Calculated properties

1. B$_4$PSb$_3$ [P$\bar{4}$3m]: r2SCAN BSb–BP mixing energy (F$\bar{4}$3m endmembers as reference) 97.36 meV/atom